1. HfMo2 on ZnO(10-10): r2SCAN with HSE06 band edges (remark: this method failed its lab check) n-type Schottky barrier height -0.45 eV, p-type Schottky barrier height 2.95 eV
2. β-Zr₂N₂S(0001) contacted by cubic TaN(100): r2SCAN+rVV10 with HSE06 band edges (remark: this method failed a lab check: a barrier's change between two metals on one substrate) n-type Schottky barrier height -0.10 eV, p-type Schottky barrier height 1.54 eV
3. hexagonal AlN(112̄0) contacted by cubic Nb₃Sn(110): r2SCAN+rVV10 with HSE06 band edges (remark: this method failed a lab check: a barrier's change between two metals on one substrate) n-type Schottky barrier height 2.59 eV, p-type Schottky barrier height 3.05 eV
4. PdGa on Si(001): r2SCAN with HSE06 band edges (remark: this method failed its lab check) n-type Schottky barrier height 0.63 eV, p-type Schottky barrier height 0.49 eV
5. Ti_Ni at the NiGe(101)/Ge(111) interface, 1.79×10¹⁴ cm⁻²: HSE06 (remark: an idealized interface; the same calculation in r2SCAN failed its lab check) electron injection barrier at the contact 0.56 eV, hole barrier height 0.19 eV
6. PtGe2 on Si(110): r2SCAN with HSE06 band edges n-type Schottky barrier height 0.76 eV, p-type Schottky barrier height 0.36 eV
7. Ti₅Si₃ on an AlN(0001̄) substrate: r2SCAN with HSE06 band edges (remark: this method failed its lab check) n-type Schottky barrier height 2.31 eV, p-type Schottky barrier height 3.30 eV
8. Sc3Si5 on Si(001), with segregated Ga: r2SCAN with HSE06 band edges (remark: this method failed its lab check) n-type Schottky barrier height 0.07 eV, p-type Schottky barrier height 1.05 eV
9. ZrB2 on AlP(001): r2SCAN with HSE06 band edges (remark: this method failed a lab check: a barrier's change between two contacts on one III–V crystal; this method failed a lab check: a barrier's change between two nitrides or other such compounds on Si or Ge) n-type Schottky barrier height 0.54 eV, p-type Schottky barrier height 1.72 eV
10. orthorhombic SrCaSi(001) contacted by cubic ScPt₃(111): r2SCAN+rVV10 with HSE06 band edges (remark: this method failed a lab check: a barrier's change between two metals on one substrate) n-type Schottky barrier height 0.42 eV, p-type Schottky barrier height 0.42 eV
11. Pt2Si on Si(110), with segregated As: r2SCAN with HSE06 band edges (remark: this method failed its lab check) n-type Schottky barrier height 0.46 eV, p-type Schottky barrier height 0.66 eV
12. P-31m Ta2N(11-2-1) on Cmcm SnSe(111): r2SCAN+rVV10 with HSE06 band edges (remark: this method failed a lab check: a barrier's change between two metals on one substrate) n-type Schottky barrier height -0.04 eV, p-type Schottky barrier height 0.53 eV
13. CoSi₂(110)/Si(110) junction with Mo replacing Co at the interface, 1.59×10¹⁴ cm⁻²: HSE06 (remark: another sort of site lies lower; an idealized interface; the same calculation in r2SCAN failed its lab check) electron injection barrier at the contact 0.39 eV, hole barrier height 0.76 eV
14. cubic ZnFe₂O₄(110) contacted by CsCl-type SmRh(110): r2SCAN+rVV10 with HSE06 band edges (remark: this method failed a lab check: a barrier's change between two metals on one substrate; 4f levels left out) n-type Schottky barrier height 0.86 eV, p-type Schottky barrier height 2.03 eV
15. Fd-3m PrMg2(110) on Ia-3d Y3Al5O12(110): r2SCAN+rVV10 with HSE06 band edges (remark: this method failed a lab check: a barrier's change between two metals on one substrate; 4f levels left out) n-type Schottky barrier height 1.43 eV, p-type Schottky barrier height 4.82 eV
16. Ti₅Si₃(0001)//Si₀.₅Ge₀.₅(111) interface, C on Ge/Si site, 1.88×10¹⁴ cm⁻²: HSE06 (remark: another sort of site lies lower; a lone dopant may differ; an idealized interface; the same calculation in r2SCAN failed its lab check) electron injection barrier at the contact 0.53 eV, hole barrier height 0.39 eV
17. monolayer α-In2Se3 (octahedral In down) on Cu(100): r2SCAN+rVV10 with HSE06 band edges (remark: the sheet didn't stay whole; this method failed a lab check: a barrier's change between two contacts, against spectra) n-type Schottky barrier height -0.456 eV, p-type Schottky barrier height 1.994 eV
18. rhombohedral GaF₃(0001) contacted by hexagonal Sm(0001): r2SCAN+rVV10 with HSE06 band edges (remark: this method failed a lab check: a barrier's change between two metals on one substrate; 4f levels left out) n-type Schottky barrier height 0.41 eV, p-type Schottky barrier height 7.36 eV
19. monoclinic InTaO₄(010) contacted by tetragonal TaO₂(100): r2SCAN+rVV10 with HSE06 band edges (remark: this method failed a lab check: a barrier's change between two metals on one substrate) n-type Schottky barrier height 0.60 eV, p-type Schottky barrier height 4.76 eV
20. cubic LiCl(100) contacted by TiSi₂(010) (Fddd): r2SCAN+rVV10 with HSE06 band edges (remark: this method failed a lab check: a barrier's change between two metals on one substrate) n-type Schottky barrier height 3.45 eV, p-type Schottky barrier height 4.45 eV
21. Ta(110) on Sr-ended SrHfO3(010) (orthorhombic perovskite structure): r2SCAN+rVV10 with HSE06 band edges n-type Schottky barrier height 1.23 eV
22. Bi(0001) deposited on Li₃PO₄(010): r2SCAN+rVV10 with HSE06 band edges n-type Schottky barrier height 4.86 eV
23. 1L MoSi₂N₄ supported on Ir(111): r2SCAN+rVV10 with HSE06 band edges (remark: this method failed a lab check: a barrier's change between two contacts, against spectra) n-type Schottky barrier height 1.191 eV, p-type Schottky barrier height 1.186 eV
24. CoSi on AlSb(110): r2SCAN with HSE06 band edges (remark: this method failed a lab check: a barrier's change between two contacts on one III–V crystal; this method failed a lab check: a barrier's change between two nitrides or other such compounds on Si or Ge) n-type Schottky barrier height 0.89 eV, p-type Schottky barrier height 0.68 eV